CoMg3Sc4 (P4/mmm, No. 123) was studied in DFT (r2SCAN), where its elastic shear modulus equals 34.5 GPa, its Young's modulus of elasticity equals 86.2 GPa, its Poisson's ratio equals 0.25, its mass density equals 3.01 g/cc, its bulk modulus B equals 56.5 GPa and its universal anisotropic index equals 1.7.